DFT results

Within r2SCAN+rVV10//rev-vdW-DF2, the reaction SiI3* → SiI2* + I* on Si-terminated tetragonal WSi2(112) (remark: not checked against measurements; a pose with a barely broken bond is lower) is found to have a reaction energy for separately adsorbed reactants and products of -0.65 eV.
Within PBE0-D3(BJ), the gas-phase reaction [BMe2(OAc)]2 → 2 BMe2(OAc) (remark: not checked against measurements) is found to have a dissociation enthalpy (T = 298 K) of 58.1 kJ/mol and a ΔS_rxn at 298 K and 1 bar of 201 J/(mol K).
In/Ta co-substituted Pca2₁ ZrO2 (In on 3.12% of cation sites, Ta on 3.12% of cation sites) (fully relaxed, single Zr30InTaO64 SQS) was studied in r2SCAN+rVV10, where its effective coordination of O atoms equals 3.4 and its mean interatomic distance from O to its bonded neighbors equals 2.141 Å.
Within GGA-PBEsol, CsTe2O6 (Fd-3m) (r2SCAN-optimized geometry) is found to have a ρλ at constant λ of 144 ×10⁻¹⁶ Ω m².
Within GGA-PBEsol, the band of the symmetric Si-H stretch of SiH3 bonded to Ge (one mode per cell) at the reacting site after the step Si2H6(g) → SiH3* + SiH3* (at the two atoms of one dimer (bare Si and bare Ge)) on Si(001)-(2×1) surface terminated with hydrogen except at the reaction site (supercell cross-section 2.4 nm²) (remark: the product may have lower forms) is found to have a vibrational frequency in the harmonic approximation of 2131 1/cm.
Si dangling bond (Ge, O, Si back bonds) near the interface in HfO2/SiO2/Si0.75Ge0.25(001) strained to match Si (0.6 Å into the Si0.75Ge0.25 from interface 1, the upper (001) face of Si0.75Ge0.25 against SiO2, total charge 0, reaction: Si-H → bare Si + H on a nearby anion) was studied in r2SCAN + harmonic transition-state theory (remark: one path at one site in one model; only H's modes are counted; no tunnelling; the same calculation in HSE06 missed its lab check), where its forward H/D kinetic isotope effect at 125 °C equals 0.7 and its forward H/D kinetic isotope effect at 400 °C equals 0.9.
gaseous (SiH2O)3⁺ (doublet, cation of: cyclotrisiloxane) was studied in ωB97X-D3(BJ), where its minimum Hirshfeld spin population of an individual SiH2 moiety equals 0.01 and its maximum Hirshfeld spin population on a single SiH2 group equals 0.84.
Within DD-PBE0, (O2)_i in amorphous In–Ga–Zn–O (In:Ga:Zn = 4:2:3) (EF at the CBM, relative to O2 gas) (remark: a learned potential made the glass; not checked against measurements, and a related check on crystals missed; without dispersion) is found to have a σ(E_f) across void-adjacent sites for q = -1 of 0.49 eV, a σ(E_f) across void-adjacent sites for q = -2 of 0.72 eV and a σ(E_f) across void-adjacent sites for q = 0 of 0.39 eV.
Within RPBE, the asymmetric 40.5° grain boundary (5 -14 3)/(-5 -13 6) (Σ23) in CsCl-type NiAl (remark: not checked against measurements) is found to have a grain boundary energy of 1.14 J/m².
Within RPBE-D3//r2SCAN+rVV10, Y(MeCp)3 adsorbed on α-cristobalite SiO2(101) with 4.9 single silanols per nm² (coverage 0.61 per nm², intact) (remark: the same calculation in r2SCAN+rVV10 missed its lab check) is found to have an adsorption energy (negative if bound) of -1.17 eV.
Within PBE0-D3(BJ)//ωB97X-D3(BJ), dissociative electron ionisation of an isolated C2H5Br molecule into CH2Br⁺, neutral CH3 and 2 outgoing electrons (parent molecule: bromoethane) is found to have a thermochemical threshold Eth(0 K) of 12.44 eV.
Within rev-vdW-DF2, the reaction CCHOH* → CHC* + OH* on Ru(0001) (remark: this method missed its lab check) is found to have an intrinsic activation energy of the surface step, from the adsorbed reactant of 0.67 eV.
Within ωB97M-V//ωB97X-D3(BJ), the fragmentation pathway [SnH3Br]⁺ → SnH2Br + [H]⁺ (gas phase) (remark: not checked against measurements) is found to have a fragmentation energy at 0 K of 6.61 eV.
Co(cyclo[C(CHCH3)CHCHCHCH])(EtCp) adsorbed on Co(0001) was studied in RPBE//rev-vdW-DF2 (remark: the same calculation in rev-vdW-DF2 missed its lab check), where its formation energy E_f with respect to solid cobalt and gaseous CH4 and H2 equals 18.26 eV.
gaseous P(SiH3) (name: (silyl)phosphorus) was studied in ωB97X-D3(BJ), where its zero-point energy equals 0.684 eV, its ω_min (harmonic) equals 473 1/cm and its max. harmonic vib. freq. equals 2241 1/cm.
Within scalar-relativistic CCSD(T), the isolated neutral Sr–W diatomic system (for the lowest-energy unrestricted determinant found) (remark: unlike r2SCAN's) is found to have a twice the total spin projection (2S_z) at 1.5 Å of 2, a twice the total spin projection (2S_z) at 1.6 Å of 2, a twice the total spin projection (2S_z) at 1.8 Å of 2, a twice the total spin projection (2S_z) at 2 Å of 2 and a twice the total spin projection (2S_z) at 2.4 Å of 6.
Within scalar-relativistic r2SCAN, the isolated neutral Na–S diatomic system (lowest-energy electronic solution found, interaction potential in units of the bare nucleus–nucleus Coulomb energy) (remark: not checked against measurements) is found to have a screening function of the repulsive pair potential at 1.5 Å of 0.00353, a screening function of the repulsive pair potential at 1.6 Å of 0.00215, a screening function of the repulsive pair potential at 1.8 Å of 0.000140, a screening function of the repulsive pair potential at 2 Å of -0.00110 and a screening function of the repulsive pair potential at 2.2 Å of -0.00201.
Within r2SCAN on r2SCAN+rVV10 geometries, intact adsorbed Zr(NEtMe)4 on hydroxylated α-Al2O3(0001), with 15.3 bridging OH per nm² (coverage 0.73 per nm²) is found to have a vacuum level with the adsorbate relative to that of the adsorbate-free surface of 0.22 eV.
a free-standing (110) film of 8 cation layers cut from cubic (Fm-3m) ZrO2 (with 3 H2O taken up on each face per 36 Å² cell) was studied in PBEsol on r2SCAN+rVV10 geometries (remark: not checked against measurements; the film left that phase as it relaxed, and what it became depends on the search; some molecules are loosely bound and turn easily; sensitive to the arrangement of H), where its abs(E_vac(top face) − E_vac(bottom face)) equals 0.00 eV.
m-phase HfO2 (P21/c) containing lanthanum at 12.5% and tungsten at 6.25% of all cations (fully relaxed, single Hf26La4W2O64 SQS) was studied in LDA (remark: not checked against measurements; the monoclinic phase is strongly distorted), where its short lattice constant of the pseudocubic cell equals 5.115 Å, its median of the three pseudocubic lattice parameters equals 5.148 Å and its length of the longest pseudocubic cell edge equals 5.373 Å.
The magnesium-vacancy pair (MgSi–VN) in β-Si3N4 (on N bonded to 3 Si at 1.73 Å on average, magnetization 0 μB per cell at charge -1 and 1 μB per cell at charge -2) was studied in DD-r2SCAN (remark: such values missed their lab check), where its ΔE_rel at q = -1, initial geometry q = -2 equals 0.99 eV, its Huang-Rhys parameter for charge state -1, from the relaxed geometry of charge state -2 equals 23, its effective vibrational energy ħΩ of the charge -1 state along the -1/-2 configuration coordinate equals 37 meV, its ΔE_rel at q = -2, initial geometry q = -1 equals 1.05 eV, its Huang-Rhys parameter for charge state -2, from the relaxed geometry of charge state -1 equals 23 and its effective vibrational energy ħΩ of the charge -2 state along the -1/-2 configuration coordinate equals 40 meV.
the gas-phase dissociative electron attachment e⁻ + AcOEt → CH3CHOC(O)CH3 + H⁻ (parent molecule: ethyl acetate) was studied in B2GP-PLYP-D3(BJ)//ωB97X-D3(BJ) (remark: not checked against measurements), where its thermochemical threshold Eth(0 K) equals 3.53 eV.
Mn solute atom in the Σ9 (221)/[1-10] symmetric tilt GB of face-centred cubic Ir (Ir substitutional site, 1.7 Å off the boundary plane, 1 solute/0.89 nm²) was studied in r²SCAN (remark: this method missed its lab check), where its ΔE_seg (bulk Ir substitutional reference, negative = exothermic segregation) equals 0.04 eV.
the SnS-type GeSe monolayer (ε_zigzag = +4%, armchair axis fixed, relaxed from a polar configuration) was studied in LDA (remark: not checked against measurements; another form is lower than the polar one), where its valence band edge referenced to the upper vacuum level equals -4.817 eV and its E_CBM − E_vac (top side) equals -3.884 eV.
Within optB88-vdW//r2SCAN+rVV10, the reaction HfCl4 → HfCl3* + Cl* at a full inhibitor layer of aniline (bound by aniline → C6H6N* + H*; 4.5 per nm²) on clean (001) surface of C54-TiSi2 (simulation cell cross-section 1.57 nm²) (remark: not checked against measurements; the inhibitors move aside, over an unknown barrier; the slab has a lower form) is found to have a reaction energy to the adsorbed products, relative to the separated reactants of 1.51 eV.
Within ωB97M-V/SMD//B3LYP-D4 with 12 explicit outer waters and a learned potential's vibrations, the aqueous conversion of [Hf(SO3)(OH)2(H2O)3] (pentagonal bipyramidal, singlet, ligand bound by 2 O) to [Hf(HSO3)(OH)3(H2O)2] (octahedral, singlet, ligand bound by 1 O, protonated at O) (balanced by liquid water; ligand, in any protonation state: sulfite) (remark: not checked against measurements; unsure by about 10 kJ/mol) is found to have a change in standard Gibbs free energy at 25 °C of 21.0 kJ/mol.
Within PBEsol on r2SCAN geometries, Ca solute atom at an Al lattice site near the I2 SF on (0001) of AlN (P63mc) (charge state -1) (remark: not checked against measurements) is found to have a dopant segregation energy at the site closest to the fault plane, taken from the side of the polar fault with the lower dopant energy, negative values meaning segregation is favored of 0.336 eV and a dopant segregation energy at the most favorable site near the fault, taken from the side of the polar fault with the lower dopant energy, negative values meaning segregation is favored of 0.203 eV.
the IrH + O⁺ + 2e⁻ channel in the electron ionization of gas-phase Ir(O)H was studied in PBE0-D3(BJ)//ωB97X-D3(BJ) (remark: not checked against measurements), where its thermochemical threshold Eth(0 K) equals 18.44 eV.
substitutional Co on Cu sites at the (101)[010] symmetric tilt grain boundary of θ-phase CuAl2 (ground-state solute position, one solute per 0.92 nm² of boundary) was studied in r²SCAN (remark: a lower structure of the clean boundary exists), where its shortest Co-Al distance from the solute equals 2.32 Å, its shortest Co-Cu distance from the solute equals 2.43 Å, its Bader charge of the cobalt solute equals -3.69 e and its Voronoi volume VV of solute Co equals 11.3 Å³.
the C2H2/Cu(111) adsorption system was studied in detailed balance with unit sticking on RPBE//rev-vdW-DF2 (remark: the same calculation in rev-vdW-DF2 missed its lab check on binding energies), where its log10 of the desorption rate constant in s⁻¹ at 200 °C equals 9.2, its log10 of the desorption rate constant in s⁻¹ at 300 °C equals 10.5 and its log10 of the desorption rate constant in s⁻¹ at 400 °C equals 11.4.
Within RPBE, interstitial hydrogen (H_i) in bcc W (lowest-energy structure on the migration pathway) (remark: the same calculation in PBEsol missed its lab check) is found to have an Ω_rel of 2.8 Å³.
the homogeneous gas-phase ligand metathesis Ga(CH3)3 + SiH3N(CH3)2 → Ga(N(CH3)2)(CH3)2 + SiH3CH3 was studied in transition-state theory with Eckart tunneling on PW6B95-D3(BJ)//ωB97X-D3(BJ) (remark: not checked against measurements), where its common logarithm of the high-pressure limiting rate coefficient in cm³ molecule⁻¹ s⁻¹ at 100 °C equals -24.3, its common logarithm of the high-pressure limiting rate coefficient in cm³ molecule⁻¹ s⁻¹ at 200 °C equals -22.6, its common logarithm of the high-pressure limiting rate coefficient in cm³ molecule⁻¹ s⁻¹ at 300 °C equals -21.4 and its common logarithm of the high-pressure limiting rate coefficient in cm³ molecule⁻¹ s⁻¹ at 400 °C equals -20.5.